According to r2SCAN, TaMoCo (Ima2) has a real dielectric function ε_1(633 nm) of 0.10 and a dielectric loss factor ε″ at 633 nm wavelength of 38.